We ran transition-state theory on rev-vdW-DF2//r2SCAN+rVV10 on MoCl5 adsorbed on a full inhibitor layer of acetic acid (bound by AcOH + OH* → C2H3O2* + H2O; 3.4 per nm²), less one molecule per cell, on a-SiO2 with a surface OH coverage of 4.1 per nm² (surface cell area 1.45 nm²) (remark: not checked against measurements; one patch of a glass that a learned potential made; the slab has a lower form; with estimated vibrations) and found that its Arrhenius activation energy of molecular desorption (400 °C) is 0.93 eV, its log10 of the rate constant of molecular desorption in s⁻¹ (250 °C) is 8.7, its log10 of the rate constant of molecular desorption in s⁻¹ (400 °C) is 10.8 and its log10 of the rate constant of molecular desorption in s⁻¹ (550 °C) is 12.0.